Simulation summary

Te2P2S [No. 166], with the lattice vectors of Te2As2S by HISS+SOC => computed band gap 0.7 eV